{"formula": "V_O–F complex near the a-HfO2/a-InGaZn4O7 interface", "case": "0.2 Å into the amorphous HfO2 from interface 1", "xc": "r2SCAN", "remark": "one site in one model; the defect moves or rebonds away from this site; a lower structure may be missing; its depth differs with its charge; not checked against measurements", "energy required to remove the F atom to a free atom, with the Fermi level at the VBM of amorphous InGaZn4O7 [eV]": 2.74, "Eb(F) at EF = midgap of a-InGaZn4O7 (vs. free F atom, Eb > 0 means bound) [eV]": 3.40, "energy required to remove the F atom to a free atom, with the Fermi level at the CBM of amorphous InGaZn4O7 [eV]": 4.06}